Computed values

crystal & case & functional & remark & lowest segregation energy E$_{seg}$,min with respect to the most stable solute site in bulk Mo (negative if bound) [eV] \\
\hline
Sc at the Σ5 (001) twist grain boundary in bcc Mo & 1.01 solute atoms per nm² & RPBE & the same calculation in r2SCAN missed its lab check & -0.40 \\